Simulation summary

A Hf substitutional on Ti (14-fold site) in Ti-Ru-Al compound Ti<sub>4</sub>Ru<sub>5</sub>Al (P4/mmm) (with 5% hafnium) was studied in OFR2, where its electronic density of states near the Fermi level (within about 0.4 eV) equals 0.279 states/eV per atom. Within DFT-PBEsol, a neutral Pd vacancy in Pt-Pd-Cu compound PtPd<sub>6</sub>Cu (Fm-3m) (supercell of 32 atoms) is found to have an electronic density of states near the Fermi level (within about 0.4 eV) of 1.371 states/eV per atom. Within DFT-PBEsol, a Si substitutional on Al (next to 11 Al and 1 Ni) in Ni-Al compound NiAl<sub>8</sub> (I4/mmm) (site fraction 1/24) is found to have an electronic density of states near the Fermi level (within about 0.4 eV) of 0.393 states/eV per atom. Ca5Bi3 (P63/mcm) was studied in DFT-PBEsol, where its electronic density of states near the Fermi level (within about 0.4 eV) equals 0.324 states/eV per atom. Within optB88-vdW, Sn substituting for Si in Sc3CuZn3Si2 (P31m) (1 in 6) is found to have an electronic density of states near the Fermi level (within about 0.4 eV) of 0.339 states/eV per atom. Within DFT-r2SCAN, Ga substituting for Al in MgLa3Al2 (P4/mmm) (1 in 8) is found to have an electronic density of states near the Fermi level (within about 0.4 eV) of 0.684 states/eV per atom. Within r²SCAN+rVV10, a neutral Ir-on-W antisite in W6IrCo (Pm-3) (32-atom cell) is found to have an electronic density of states near the Fermi level (within about 0.4 eV) of 0.836 states/eV per atom, a spin polarisation near the Fermi level of -7.58 %, a total spin moment m<sub>s</sub> of the cell of 9.788 μB and a max. atomic spin moment m<sub>s</sub> of 1.717 μB. Within DFT-HSE06, an As substitutional on P in Nb<sub>5</sub>Si<sub>2</sub>P (Fmmm) (site fraction 1/4) is found to have an electronic density of states near the Fermi level (within about 0.4 eV) of 0.416 states/eV per atom.